Simulation summary

Compound, Symmetry, Functional, Result
Cs2NaAlF6, "Fm-3m, cubic", r2SCAN+rVV10, ρ_calc 4.60 g/cc; E_hull (compound itself excluded from the hull) 12 meV/atom; cohesive energy Ec 4.66 eV/atom
OsIrB2, "P-6m2, hexagonal", r²SCAN, ρ_calc 15.96 g/cc; E_hull (compound itself excluded from the hull) 41 meV/atom; cohesive energy Ec 7.13 eV/atom; N(EF) 0.32 per eV per atom